Calculated properties

YPt<sub>2</sub>Pd<sub>3</sub>(0001) surface [R-3m, No. 166], 7.0 Å thick film by vdW-DF3-opt1 (remark: doubtful) -> density of states within about 0.2 eV of the Fermi level 0.992 states/eV per atom
WC-type zirconium monotelluride, Mn-for-Zr substitution (Mn<sub>Zr</sub>), 1 out of 18 by r²SCAN -> lattice constant a 3.810 Å, lattice constant c 3.864 Å, mean distance from the doped site to its 6 nearest neighbours 2.918 Å, change in volume per atom 0.127 %
calcium titanium trioxide(10-11) surface [R-3, No. 148], 13.1 Å thick film by rigid-ion Morse (force field) -> surface energy 1.41 J/m2
ordered Cd<sub>0.4</sub>Zn<sub>0.6</sub>S<sub>0.4</sub>Se<sub>0.6</sub> [Imm2, No. 44], In-for-Zn substitution (In<sub>Zn</sub>) (next to 2 S and 2 Se), 1 out of 9 by GGA-PBEsol (remark: doubtful: the moment doesn't fit the electron count, so bands are partly filled on this k-mesh) -> net spin moment of the cell 0.733 μB, largest spin moment on one atom 0.149 μB
Ti<sub>2</sub>V<sub>5</sub>W<sub>5</sub> [P3m1, No. 156], Mn-for-vanadium substitution (Mn<sub>V</sub>) (next to 2 Ti, 3 V and 9 W), 1 out of 15 by SevenNet-l3i5 (machine-learned potential) -> substitution energy -0.10 eV
ThPdPb [F-43m, No. 216], Pt-for-Pd substitution (Pt<sub>Pd</sub>), 1 out of 8 by r²SCAN -> lattice constant a 6.843 Å, mean distance from the doped site to its 8 nearest neighbours 2.969 Å, change in volume per atom 0.149 %
Ta5W6Mo [Immm], neutral Ta-on-W antisite (next to 1 Mo and 7 Ta), 24-atom cell, from the pure elements by r²SCAN+rVV10 -> defect formation energy 0.22 eV
Ag<sub>2</sub>HgGeSSe<sub>3</sub>(0 1 0) surface [Cm, No. 8], 12.4 Å thick film by GGA-PBEsol -> theoretical band gap 0.71 eV
antifluorite dimagnesium germanide, Mo-for-Mg substitution (Mo<sub>Mg</sub>), 1 out of 32 by r²SCAN -> lattice constant a 6.359 Å, mean distance from the doped site to its 4 nearest neighbours 2.710 Å, change in volume per atom -0.396 %
Ga2AsSb [P3m1], Ge substituting for Ga (next to 4 Sb), 1 in 16 by GGA-PBEsol -> theoretical gap between filled and empty levels 0.000 eV
HfSHBr [R3m], sheet, 1 layer by MS1 (remark: doubtful: it includes the strain energy of another functional's geometry) -> energy of formation -1.24 eV/atom
thortveitite-type manganese(II) diarsenate(1 1 0) surface, 5.2 Å thick film by HSE06 (remark: not the ground state) -> surface energy 0.50 J/m2